DFT results

With harmonic transition-state theory on optB88-vdW//rev-vdW-DF2, we obtain for the decomposition of adsorbed Al(C2H5)3 to adsorbed Al(C2H5)2 and C2H5 over Al/Rh-terminated RhAl(110) with 15.8 preadsorbed rhodium atoms per square nanometer (1.01 nm² cell) (remark: the same calculation in rev-vdW-DF2 missed its lab check on clean surfaces' barriers; may be too fast, as any rise to the separated fragments isn't counted) a log10 of the reaction probability per collision from the gas (300 °C) of 0.0.
Calculations on interstitial B atom in the vicinity of the a-Al2O3/a-InGa3Zn2O8 interface (1.4 Å into the amorphous InGa3Zn2O8 from interface 2, bonded to 4 O at charge +3, bonded to 1 Ga + 2 O at charge +1, Fermi level at the VBM of amorphous InGa3Zn2O8, against α-rhombohedral B) with r2SCAN (remark: one site in one model; includes a wider rearrangement of the stack; not converged with the cell's size; an unsure charge correction; its depth differs with its charge; not checked against measurements) yield a formation energy (charge +3) of -7.58 eV.